Simulation summary

crystal; symmetry; system; theory; theoretical E_g [eV]
Mg2CdZnSe4; Cm; (010) surface, 8.3 Å film; HISS; 3.56
rhombohedral RbSbTe2; R3m, No. 160; (11-20) surface, 4.4-Å-thick slab; GW (G₀W₀@PBEsol); 3.12